Simulation summary

Calculations on fcc Rh Σ3(111)[1-10] symmetrical tilt grain boundary with Cl solute (A = 0.75 nm² per solute) with r2SCAN (remark: not checked against measurements; the host has moments that may be an artifact) yield a FS segregation energy with the solute in its most stable site on either fracture surface, substitutional site in bulk Rh as zero (negative = bound) of -4.99 eV.